Computed values

When a vacancy on the nitrogen sublattice neighboring a carbon substitutional on nitrogen in c-BN (charge -1, spin 1/2, about Cs symmetry, nucleus: B with 3 N at 1.53 to 1.60 Å, with the most spin) is calculated with DD-PBE0 on HSE06 geometries, the ¹¹B isotropic HFCC is 191 MHz, the axial part b of the boron-11 hyperfine tensor (where A∥ = a + 2b) is 20.4 MHz and the Voronoi atomic spin population ρ is 0.296 electrons.